Simulation summary

## AgAl(110) in P4/mmm, tetragonal, thickness t = 10.1 Å
HISS results
remark: doubtful: it includes the strain energy of another functional's geometry
surface energy: 0.9 J/m²

## RbEuS2(11-20) in R-3m, rhombohedral, thickness t = 6.2 Å
DFT-PBEsol results
work function: 3.9 eV

## Mg5HfAu6 in P-1, triclinic, neutral Hf_Mg defect (site 1 of 3), 24-atom host supercell, chemical potentials taken from the elemental phases
PET-OMAD-S (machine-learned potential) results
defect formation energy: 0.3 eV

## MgY2Te4(110) in C2/m, monoclinic, thickness t = 12.2 Å
HISS results
theoretical band gap: 2.3 eV

## Ta3NbMo4 in P4/mmm, tetragonal
DFT-PBEsol results
density of states within about 0.4 eV of the Fermi level: 0.682 states/eV per atom

## Ru4Ir in R-3m, rhombohedral, Pt_Ir defect, substituted fraction x = 1/7
DFT-r2SCAN results
density of states within about 0.4 eV of the Fermi level: 0.976 states/eV per atom

## CdHg3ZnTe5(11-20) in R3m, rhombohedral, thickness t = 4.5 Å
DFT-PBEsol results
surface energy: 0.2 J/m²

## CaRhBi(100) in Pnma, orthorhombic, thickness t = 3.6 Å
DFT-r2SCAN results
surface energy: 0.7 J/m²

## rutile (titanium(IV) oxide), (110) slab, thickness t = 13.0 Å
DFT-HSE06 results
theoretical smallest direct gap: 3.563 eV
measured: bulk TiO2 (rutile, P42/mnm): smallest direct gap 3.2 eV

## Co2Al3Si in Fd-3m
PET-OMat-S (machine-learned potential) results
energy of formation: -0.5 eV per atom

## CaScS2 in R-3m
HISS results
density of states within about 0.4 eV of the Fermi level: 0.333 states/eV per atom

## MgAl11N8As4 in P3m1, far pair
DFT-HSE06 results
remark: doubtful: it includes the strain energy of another functional's geometry
interaction energy of the pair (negative for attraction): -0.062 eV

## Y2Ni3IrGe4 in P-4m2, tetragonal, neutral V_Ni defect (4-fold site), 30-site supercell
DFT-r2SCAN results
mean outward shift of the defect site's first shell of neighbours: -0.090 Å
largest shift of a host atom: 0.120 Å

## ScNi2Ag in P4/mmm, Lu substituting for Sc, 12.5% Lu
DFT (LDA) results
remark: doubtful: differences from other cells or methods may come from unequal k-meshes, smearings or other settings
density of states within about 0.4 eV of the Fermi level: 0.407 states/eV per atom

## Sn2Ge2S3Se5, In_Ge defect (next to 2 S and 4 Se) in a sheet, substituted fraction x = 1/4
DFT-r2SCAN results
remark: doubtful
work function: 6.4 eV

## Cs2NaTiCl6 in Fm-3m, cubic
DFT-HSE06 results
net moment: 0.1 μB per atom